Computed values

Compound, Case, Functional, Remark, Result
"Hf on the Zr sublattice at the 180° domain boundary on (100) in polar orthorhombic Hf0.5Zr0.5O2 (Pca2_1, No. 29)", "same tetragonal pattern in both domains, no polar-layer offset, cation species alternating by plane along [001], defect charge 0, site (0.5, 0, 0.5) of the nonpolar parent cell, wall area per defect 51 Å², wall moving by the shift-inside path (O stays within its cation tetrahedron)", r2SCAN on r2SCAN+rVV10 geometries, not checked against measurements; the fixed cell favours places midway through a step; depends on the cell's width, "E_a for the wall step through the defect, easier direction 0.316 eV; energy barrier for the DW to step through the point defect, hard direction of motion 0.316 eV; overall DW propagation barrier across the defect site (easier direction) 0.316 eV; overall migration barrier of the domain wall past the defect in the harder direction 0.316 eV"
"C on the Hf sublattice at the 180° domain boundary on (010) in polar orthorhombic Hf0.5Zr0.5O2 (Pca2_1, No. 29)", "tetragonal distortion in antiphase across a Pbca-like boundary, polar layers not offset, cation planes alternating along the c axis, net charge 0, defect at nonpolar parent coordinates (0, 0, 0), 53 Å² of boundary per defect, boundary motion with O traversing the cation plane", r2SCAN on r2SCAN+rVV10 geometries, not checked against measurements, "E_a for the wall step through the defect, easier direction 2.672 eV; energy barrier for the DW to step through the point defect, hard direction of motion 2.681 eV; overall DW propagation barrier across the defect site (easier direction) 2.720 eV; overall migration barrier of the domain wall past the defect in the harder direction 2.724 eV; clean-wall barrier for an equal wall area 0.774 eV"
zirconium on the hafnium sublattice at the 90-degree head-to-tail (011) domain wall in Pca21-phase HfO2, "(a,c,b) twin with b and c interchanged, q = 0, defect site (0.5, 0.5, 0) in the nonpolar reference cell, 1 defect per 74 Å² of DW, DW migration with each O staying inside its cation tetrahedron", PBEsol on r2SCAN+rVV10 geometries, not checked against measurements, "E_a for the wall step through the defect, easier direction 0.057 eV; energy barrier for the DW to step through the point defect, hard direction of motion 0.098 eV; overall DW propagation barrier across the defect site (easier direction) 0.122 eV; overall migration barrier of the domain wall past the defect in the harder direction 0.123 eV; clean-wall barrier for an equal wall area 0.079 eV"
wurtzite AlN with Ga replacing Al at the 180° domain wall on (21-30), "IDB*-type boundary kinked every 2½ cells, advancing by displacement of its kinks, defect in the 0 charge state, 123 Å² of wall per defect", r2SCAN on r2SCAN+rVV10 geometries, not checked against measurements, "E_a for the wall step through the defect, easier direction 1.508 eV; energy barrier for the DW to step through the point defect, hard direction of motion 1.508 eV; overall DW propagation barrier across the defect site (easier direction) 1.641 eV; overall migration barrier of the domain wall past the defect in the harder direction 1.641 eV; clean-wall barrier for an equal wall area 1.519 eV"